First-principles data

[ωB97M-V/SMD//B3LYP-D4] second TS in the aqueous Si-Ge bond-breaking reaction between HF and the Si(GeH3)(OH)2-GeH3 cluster model of SiGe, 4 further explicit waters, etchant at 1 mol/L, associative path; at this point: Si-Ge breaks: Wiberg index of the scissile Si–Ge bond to the leaving group = 0.29, IAO net charge q(Si) of the central atom = 1.50 e, q_IAO(leaving Ge) = -0.30 e
[ωB97M-V/SMD//B3LYP-D4] transition state 2 for aqueous-phase rupture of the Si–Ge bond by H₂O in a Si(GeH3)(OH)F-GeH3 cluster representing SiGe, 3 further explicit waters, in pure water, associative path; at this point: Si-Ge breaks: Wiberg index of the scissile Si–Ge bond to the leaving group = 0.32, IAO net charge q(Si) of the central atom = 1.48 e, q_IAO(leaving Ge) = -0.28 e
[ωB97M-V/SMD//B3LYP-D4] second transition state in the aqueous cleavage of the Si-Ge bond of Si(GeH3)3-GeH3 (a cluster model of SiGe) by F⁻ with NH4⁺, 3 further explicit waters, etchant at 1 mol/L, its parts already together, associative path; at this point: Si-Ge breaks: Wiberg index of the scissile Si–Ge bond to the leaving group = 0.05, IAO net charge q(Si) of the central atom = 0.64 e, q_IAO(leaving Ge) = -0.39 e